Simulation summary

Formula & Space group & Case & Method & Remark & Result \\
\hline
Mo(110) (clean) & - & band of the skeletal bend at CH bonded to two C and three Mo (the 5th highest in wavenumber of 5 such; one mode per cell) at the reacting site after the step Pt(MeCp)Me3 → Pt(MeCp)Me2* + Me*, cell covering 1.1 square nanometres & r²SCAN+rVV10 & other bonds also changed, which the equation doesn't show; the product may have lower forms & relative weight of the specified vibration in the band 17 % \\
bare NiAl(110) & - & ordered monolayer of the thiol C6H5F9S (R-SH → RS* + ½ H2, R = 1H,1H,2H,2H-perfluorohexyl), 2.89 molecules per nm², 1 per cell & BEEF-vdW on rev-vdW-DF2 geometries & not checked against measurements & monolayer formation energy per molecule from the uncoated substrate and the vapor (negative values favorable) -1.27 eV; bare-surface work function Φ$_0$ 4.91 eV \\
Ga$_2$O$_3$ with an amorphous structure & - & Ga atom (neighbours O at 1.89, 1.93, 1.96 and 2.01 Å; H at 1.66 Å; nearest metal Ga at 2.68 Å; 1.66 Å from the defect) at interstitial H (charge -1; as H on metal; nearest metals Ga at 1.7 Å, Ga at 1.9 Å, Ga at 2.8 Å, Ga at 3.2 Å and Ga at 3.3 Å) & HSE06 on r²SCAN geometries & such values missed their lab check; a learned potential made the glass; usually not the lowest form at this charge & C_Q (e²qQ/h) of ⁷¹Ga -17.3 MHz; EFG asymmetry parameter η 0.40 \\
clean monoclinic HfO$_2$(-111) slab & - & surface O atom (bonded to 2 Hf, and to Si of the adsorbate; level with the adsorbate-free surface's top heavy atom) beside intact adsorbed SiH4, adsorbate coverage of 0.76 per nm² & PBEsol ΔSCF on r²SCAN+rVV10 geometries & its lab check passed, but had no case like this; at best metastable, as a reacted form is lower & O 1s BE (vs. E$_{vac}$ of the adsorbate-free surface, one-point calibration to experiment) 535.52 eV; ΔE$_B$(O 1s) relative to the substrate line -0.13 eV \\
tetragonal GeO$_2$ & - & Pd interstitial & DD-RSH-CAM & a further charge may be stable; a lower state may be missing; this method missed its lab check & highest stable charge state 4 e; lower end of the stable charge-state range 0.00 e \\
GaF3(01-12) at its fivefold site & - & reaction Ga(tfac)2* + F* + Htfac(g) → Ga(tfac)3* + HF(g) (tfac = trifluoroacetylacetonate) at a top Ga atom (originally bonded to 5 F), 2.01 nm² cell & r²SCAN+rVV10 & not checked against measurements; a state may be metastable & ΔE$_{rxn}$ for the ligand-uptake step 1.02 eV \\
bixbyite In2O3 & Ia-3 & Al on In's site next to N on O's site, charge 0, spin 1/2, on the In site with 6 O at a mean 2.18 Å, about C1 symmetry, nucleus: In with 5 O at 2.14 to 2.29 Å and 1 N at 2.22 Å, 2.22 Å from the atom with the most spin & DD-PBE0 on HSE06 geometries & - & quadrupolar coupling constant C$_Q$ of ¹¹⁵In 105 MHz; spin-up minus spin-down electron count in the atom's Voronoi cell -0.005 electrons \\
transition state of the gas-phase reaction Hf(CH3O)(MeCp)2(CH3) + cyclo[CH2SiH2CH2SiH2] → Hf(CH2SiH2CH2SiH2(cyclo[CHCHCHCHC(CH3)]))(CH3O)(MeCp)(CH3) & - & singlet path; second reactant: a molecular model of a carbosilane ring of two Si; surface modeled: a low-k organosilicate & ωB97X-D3(BJ) & another of the model's groups binds in the highest saddle, which may lie too low & Mayer bond index of the additional C–Si bond joining the two reactants 0.23; Hirshfeld group charge Q of the atoms originating from the first reactant 0.04 e \\
amorphous InGaZnO4 with 6.9 OH per nm² & - & band of the bend of OH bonded to Al and In (the higher in wavenumber of 2 such; one mode per cell) at the reacting site before the step O-H* + O-AlCl2* → (O)2AlCl* + HCl (earlier: AlCl3 monomer binds at O-H and loses Cl as HCl), 1.2 nm² cell & PBEsol & such values missed their lab check in r2SCAN+rVV10; one small patch, and a learned potential made the glass; other bonds also changed, which the equation doesn't show & harmonic vibrational frequency 1222 cm⁻¹ \\
wurtzite AlN & - & pair made of substitutional O on the N site and substitutional Ti on the Al site, charge 0, spin 1, about Cs symmetry, nucleus: Al with 4 N at 1.84 to 1.91 Å, 3.15 Å from the atom with the most spin, mean of 2 alike & DD-PBE0 on HSE06 geometries & - & spin-up minus spin-down electron count in the atom's Voronoi cell 0.006 electrons \\
gallium zinc oxide (amorphous, 1 Ga per 5 Zn) & - & O atom (bonded to 4 Zn; 1.84 Å from the defect) at interstitial H (charge +1; as a hydroxyl; nearest metals Zn at 2.4 Å, Zn at 2.4 Å, Zn at 2.5 Å, Zn at 2.5 Å and Zn at 2.7 Å) & LAK on r²SCAN geometries & such values missed their lab check; a learned potential made the glass & ¹⁷O NMR quadrupolar coupling parameter C_Q 2.40 MHz \\
reaction [Zn(C$_6$H$_5$N$_3$)(H$_2$O)$_5$]²⁺ + C$_6$H$_5$N$_3$ ⇌ [Zn(C$_6$H$_5$N$_3$)$_2$(H$_2$O)$_4$]²⁺ + H$_2$O in aqueous solution & - & ligand, in any protonation state: benzotriazole & r²SCAN-D4/SMD//B3LYP-D4 with no outer waters & the same calculation in ωB97M-V/SMD missed its lab check; the method's mean absolute error on like measurements is 10.1 log units & binding constant expressed as log10 K at 25 °C 0.8 \\
an α-In2Se3-type monolayer of In2Se3 & - & at -1% biaxial strain, in a form with sixfold metals and the middle anion off-centre, on the polar form's lattice & r2SCAN & not checked against measurements & energy relative to the polar form 30.24 meV per 5-atom cell \\
diamond(100)-(2×1), with one H on each dimer atom & - & etch step (*C)2(*CH)CH + H(g) → (*C)(*CH)CH2 + *C• (H• breaking the C-C back bond), 1.01 nm² cell & r²SCAN+rVV10 & not checked against measurements & adsorption energy E$_{ads}$ prior to reaction, with negative values for exothermic adsorption -0.09 eV; ΔE from the separated reactants to the product 0.51 eV \\
amorphous HfOF2 & - & ligand transfer F* + BCl3 → Cl* + BFCl2, which hands Cl to a top Hf atom (originally bonded to 6 F), 1.39 nm² cell & r²SCAN+rVV10 & this method missed its lab check on barriers; a lower path may exist; one site of one small amorphous model; the barrier may be largely the molecule's release from another site & intrinsic barrier from the adsorbed state 0.54 eV; saddle-point energy relative to the separated reactants -0.15 eV; barrier for the reverse step, starting from the adsorbed products 0.54 eV \\
alpha-cristobalite SiO$_2$ (101) surface carrying 4.9 × 10¹⁴ single silanols/cm² & - & band of the O-H stretch of hydrogen-bonded OH bonded to Si (the higher in wavenumber of 2 such; one mode per cell) at the reacting site after the step Hf-O-H* + AlMe3 → Hf-O-AlMe2* + CH4 (earlier: HfCl4 binds at O-H and loses Cl as HCl, then H2O replaces the grafted group's Cl with OH, releasing HCl (three times)), cell covering 1.6 square nanometres & r²SCAN+rVV10 & the product may have lower forms & average interatomic distance in the bonds that stretch 0.974 Å; Cartesian spring constant between the bonded atoms along the internuclear axis 43.5 eV/Å²; hydrogen-to-oxygen distance in the hydrogen bond 1.94 Å \\